OsCs2F6 (space group I4/mmm, no. 139) by DFT-r2SCAN -> calculated band gap 0.77 eV
Sc6Bi5Te (space group C2/m) by r2SCAN+rVV10 -> total DOS at the Fermi energy calculated with SOC 0.29 per eV per atom
FeCr3 (space group Cmmm, no. 65) by DFT-r2SCAN -> enthalpy of formation 0.17 eV atom⁻¹
Rb2KLuBr6 (space group Fm-3m) by r2SCAN+rVV10 -> mean atomic volume 37.9 A^3/atom
EuAgRb2F6 (space group P-1, no. 2) by DFT-r2SCAN -> Eu 4f PDOS per atom integrated over occupied states 6.2, centroid of the occupied Eu 4f PDOS (E_VBM = 0) -1.11 eV, F 2p PDOS per atom integrated over occupied states 5.6, centroid of the occupied F 2p PDOS (E_VBM = 0) -3.71 eV
Rb3PtP2 (space group C2/c) by r2SCAN+rVV10 -> 450 nm reflectance 27 %, 550 nm reflectance 26 %, 633 nm reflectance 25 %, 650 nm reflectance 25 %
InScCaCl6 (space group P-31c, no. 163) by DFT-r2SCAN -> r2SCAN band gap without spin-orbit coupling 2.68 eV
Ni6CrMg (space group P4/mmm, no. 123) by DFT-r2SCAN -> total magnetic moment per atom 0.06 μ_B/atom
Ni21Sb2P6 (space group Fm-3m, no. 225) by DFT-r2SCAN -> mean Bader charge on nickel atoms 0.08 e, mean Bader charge on antimony atoms 0.36 e, mean Bader charge on phosphorus atoms -0.41 e
BiNaP4O12 (space group P21/c, no. 14) by r2SCAN+SOC -> valence-band spin splitting 0.00 meV, valence-band spin-splitting strength α_v 0.00 eV Å, CB spin splitting 0.00 meV, k-linear conduction-band spin-splitting coefficient 0.00 eV Å
Tl3HCl4 (space group Pmn21) by r2SCAN+rVV10 -> avg. Bader vol. (Tl) 30.5 Å^3, avg. Bader vol. (H) 2.7 Å^3, avg. Bader vol. (Cl) 30.5 Å^3
Zn2Au2Sr3P4 (space group P-3m1, no. 164) by DFT-r2SCAN -> lightness (L*) 69, a* -2, yellowness (b*) -2, CIELAB chroma C* 3
C12H16CuN2O8 (space group P-1, no. 2) by r2SCAN+rVV10 -> electron effective mass 19.00 m_e
OsYB4 (space group Pbam, no. 55) by DFT-r2SCAN -> bulk resistivity times mean free path along the axis where the product is largest 35.8 ×10⁻¹⁶ Ω m²
AlY5Si2 (space group I4/mcm, no. 140) by DFT-r2SCAN -> avg. Bader vol. (Y) 19.4 Å^3, avg. Bader vol. (Al) 43.6 Å^3, avg. Bader vol. (Si) 31.4 Å^3
C11H8BrN3O (space group P-1, no. 2) by r2SCAN+rVV10 shifted to the HSE06 gap -> absorption threshold for vertical transitions at α = 1 μm⁻¹ 3.43 eV, calculated energy difference ΔE (absorption onset minus band gap) 0.04 eV, absorption threshold for vertical transitions at α = 10 μm⁻¹ 3.56 eV, optical absorption coefficient for vertical transitions at a wavelength of 589 nm 0.00 per μm, photovoltaic efficiency limit of a 0.5 μm film from direct optical transitions 1.5 %
PdRhMo (space group I4mm, no. 107) by DFT-r2SCAN -> mean atomic volume 14.6 A^3/atom
Ga3MgSc2 (space group Fmmm, no. 69) by DFT-r2SCAN -> DOS(E_F) 0.46 per eV per atom
BaCuO2 (space group C2/m) by r2SCAN+SOC -> m_orb(Cu) for M ∥ [−0.01 1 −0.01] 0.027 μB, m_orb(Cu) for M ∥ [1 0.02 0.17] 0.059 μB
C3H10NO3P (space group P21, no. 4) by r2SCAN+rVV10 -> mean Bader charge on carbon atoms -0.10 e, mean Bader charge on hydrogen atoms 0.24 e, mean Bader charge on phosphorus atoms 3.66 e, mean Bader charge on oxygen atoms -1.52 e, mean Bader charge on nitrogen atoms -1.18 e
SnIn2Ir2RuY3 (space group Amm2, no. 38) by DFT-r2SCAN -> mean atomic volume 21.1 A^3/atom
ZrAgB (space group Cmcm) by DFT-r2SCAN -> mean Bader charge on zirconium atoms 1.60 e, mean Bader charge on silver atoms -0.52 e, mean Bader charge on boron atoms -1.08 e
NbMnO4 (space group P2/c, no. 13) by r2SCAN+U shifted to the HSE06 gap -> long-wavelength index of refraction 2.42, high-frequency dielectric constant 5.85, 589 nm refractive index 2.72, long-wavelength birefringence 0.245, birefringence at 589 nm 0.527, absorption threshold for vertical transitions at α = 1 μm⁻¹ 2.08 eV
SnZnPdIr (space group I-4m2, no. 119) by DFT-r2SCAN -> DOS(E_F) 0.31 per eV per atom
AgAs2F12 (space group P-1, no. 2) by r2SCAN+rVV10 -> in-plane effective electron mass m*_e,∥ 9.4 m_e, electron density-of-states effective mass 8.3 m_e, effective density of states in the conduction band at 300 K 6.1e+20 per cm³, gap to the next-higher conduction band in the same spin channel 4.29 eV, opposite-spin CB edge relative to the overall CB minimum 3.82 eV, hole effective mass m_h* 33 m_e
MgIr2Al2 (space group P4/mbm) by DFT-r2SCAN -> V_zz(Mg) 3.70 ×10²¹ V/m², asymmetry parameter of the electric field gradient at Mg 0.00, Mg quadrupolar coupling magnitude 17.8 MHz, highest pure quadrupole resonance frequency of magnesium 5.34 MHz, V_zz(Al) -1.76 ×10²¹ V/m², asymmetry parameter of the electric field gradient at Al 0.75
Ni3S2 (space group R32) by DFT-r2SCAN -> real part ε_1 of the complex permittivity for 633 nm light -8.6, dielectric loss factor ε″ at 633 nm wavelength 15
Sc2Ba2Sb2As (space group I4/mmm, no. 139) by r2SCAN+rVV10 -> mean atomic volume 32.0 A^3/atom
FeCsSbCl6 (space group C2, no. 5) by r2SCAN+U+rVV10 shifted to the HSE06 gap -> long-wavelength index of refraction 1.83, high-frequency dielectric constant 3.35, 589 nm refractive index 1.89, long-wavelength birefringence 0.042, birefringence at 589 nm 0.052, V_d 18
Cu2KH3P2O8F2 (space group C2/m, no. 12) by r2SCAN+U -> V_zz(K) -2.12 ×10²¹ V/m², asymmetry parameter of the electric field gradient at K 0.61, K quadrupolar coupling magnitude 3.10 MHz, highest pure quadrupole resonance frequency of potassium 1.64 MHz, V_zz(Cu) -20.9 ×10²¹ V/m², asymmetry parameter of the electric field gradient at Cu 0.21
C7H7MgNO6 (space group C2/c) by r2SCAN+rVV10 -> mean Bader charge on nitrogen atoms -1.37 e, mean Bader charge on hydrogen atoms 0.42 e, mean Bader charge on magnesium atoms 1.77 e, mean Bader charge on carbon atoms 0.64 e, mean Bader charge on oxygen atoms -1.31 e
Al6Ni6Ti (space group Immm, no. 71) by DFT-r2SCAN -> mean atomic volume 12.7 A^3/atom